formula  space group  system  method  density of states N(E) averaged over approximately E_F ± 0.4 eV [states/eV per atom]
orthorhombic Y2In5Sn  Pbam  neutral In antisite on the Sn site (InSn), 32-atom cell  r2SCAN+D3(BJ)-ATM  0.385